First-principles data

gaseous CF3CF=CH2⁻, doublet, anion of: 2,3,3,3-tetrafluoropropene by ωB97X-D3(BJ) (remark: the ion is at best metastable) → lowest Hirshfeld spin population on one C atom that bears no H 0.08, highest Hirshfeld spin population on one C atom that bears no H 0.33, lowest spin population on an individual fluorine atom from Hirshfeld analysis 0.00, maximum Hirshfeld spin population on a single F atom 0.05